Calculations on gamma-TiCu(001) with r²SCAN yield a work function Φ of 4.50 eV.
With r²SCAN, we obtain for the (010) face of Mg-Ni compound Mg6Ni (P-1) (no spin) a work function Φ of 3.57 eV.
Calculations on the (10-10) face of Rh-Sn compound Rh2Sn3 (P6_3/mmc) with r²SCAN yield a work function Φ of 4.37 eV.
Calculations on the (110) surface of Sc2Ta3Ge4 (P21/c) with r²SCAN yield a work function Φ of 3.49 eV.
Calculations on the (10-10) surface of GaTi3N2 (P63/mmc) with PBEsol yield a work function Φ of 3.65 eV.
With r²SCAN, we obtain for A15 Nb3Sb(310) a work function Φ of 3.91 eV.
Calculations on the (105) face of La-Mg compound La3Mg2 (I4/mmm) with r2SCAN+rVV10 yield a work function Φ of 3.37 eV.
With r2SCAN+rVV10, we obtain for Sc3SiTe2(01-12) (P-3m1) a work function Φ of 3.64 eV.
With r²SCAN, we obtain for the (421) surface of Pd4Cu3 (C2/m) a work function Φ of 4.88 eV.
Calculations on the (10-11) surface of ErZr2Fe9 (R-3m) with r²SCAN yield a work function Φ of 3.38 eV.
With r²SCAN, we obtain for the (011) face of UVC2 (uranium vanadium carbide) (Pnma) a work function Φ of 2.45 eV.
Calculations on beta-W(221) with r²SCAN yield a work function Φ of 4.37 eV. In experiments on W (Im-3m), the work function is 4.35 eV ((221) face, 298 K, field emission).
Calculations on the (100) face of Hf3Ge2 (hafnium germanide) (P4/mbm) with r²SCAN yield a work function Φ of 3.74 eV.
With r²SCAN, we obtain for the (11-1) face of Tb-Ir-Ga compound Tb2Ir2Ga (C2/c) a work function Φ of 3.40 eV.
With r²SCAN, we obtain for the (110) face of Sc-Ag compound ScAg4 (I4/m) a work function Φ of 4.21 eV.
With r²SCAN, we obtain for the (001) surface of Sr3Ni2O6 (I4/mmm) a work function Φ of 3.90 eV.
Calculations on FeB-type HfSi(110) (Pnma) with r²SCAN yield a work function Φ of 3.75 eV.
Calculations on the (10-10) face of Co3Te8 (cobalt telluride) (R-3) with r²SCAN yield a work function Φ of 4.80 eV.
Calculations on the (103) face of CeCo2Si2 (cerium cobalt silicide) (I4/mmm) with r²SCAN yield a work function Φ of 3.80 eV.
With r²SCAN, we obtain for the (11-21) face of La-Ir-Ga compound LaIr3Ga2 (P6/mmm) a work function Φ of 4.31 eV.
Calculations on the (02-21) face of Co3Ge2 (cobalt germanide) (R-3m) with r²SCAN yield a work function Φ of 4.61 eV.
With PBEsol, we obtain for orthorhombic Cr7C3(011) (no spin) a work function Φ of 4.19 eV.
With LDA, we obtain for the (10-11) face of Nb-Ga compound Nb5Ga4 (P6_3/mcm) a work function Φ of 4.31 eV.
Calculations on the (110) face of TiNi27Si26 (titanium nickel silicide) (Pm-3m) (no spin) with r²SCAN yield a work function Φ of 4.74 eV.
Calculations on the (0001) face of Ca-Pd compound Ca3Pd2 (R-3) with r2SCAN+rVV10 yield a work function Φ of 2.81 eV.
With r²SCAN, we obtain for 6H-CaAlSi(10-16) (P6_3/mmc) a work function Φ of 3.91 eV.
Calculations on the (100) face of Ti-Fe compound TiFe5 (F-43m) with r²SCAN yield a work function Φ of 4.35 eV.
Calculations on the (111) face of Mg-Zr-Ga compound MgZrGa2 (P4/mmm) with r²SCAN yield a work function Φ of 4.21 eV.
Calculations on As2TeSe6(101) (C2/m) with r2SCAN+D4 yield a work function Φ of 5.06 eV.
With r²SCAN, we obtain for the (101) face of ScMo2O6 (scandium molybdenum oxide) (P4_2/mnm) a work function Φ of 4.84 eV.
With r²SCAN, we obtain for the (130) face of Ti3SnC (titanium tin carbide) (Cmcm) a work function Φ of 4.10 eV.
Calculations on the (310) surface of Fe3Co7 (C2/m) with r²SCAN yield a work function Φ of 4.46 eV.